| compound | space group | theory | remark | result | experiment |
|---|---|---|---|---|---|
| HgCd4Te5 | R3m | r2SCAN+rVV10 | - | ρ 6.18 g/cc; signed distance to the hull of all other phases (positive above) 2 meV/atom; atomization energy per atom 2.30 eV per atom | - |
| Ca2ZnGa3 | Cm | r²SCAN | - | compression modulus 56 GPa | - |
| MnGe2Se4 | C2/m | HSE | - | calculated band-gap energy 0.5 eV | - |
| W2B (111) | Cmcm | the study of adsorption in HSE06+D4 (starting from r2SCAN's structures) | - | energy change on hydrogen adsorption using the HSE06 hybrid functional with Grimme's D4 dispersion -1.083 eV | - |
| triclinic CuWO4 | P-1 | HSE | - | B (HSE06) 99 GPa; shear modulus (HSE06) 53 GPa; Young's modulus calculated with HSE06 135 GPa | bulk modulus 139 GPa |
| Ba7YW8O32 | C2 | B3LYP | the magnetic order is undecided | total magnetic moment per atom 0.0 μ_B/atom | - |
| Mg24Zn7MoTe32 | P-42m | r2SCAN+rVV10 | - | calculated band-gap energy 0.4 eV | - |
| KPrTe2 | R-3m | HSE | 4f levels left out | calculated smallest valence-to-conduction band separation at the same k-point 2.65 eV; calculated band gap including spin-orbit coupling 1.58 eV | - |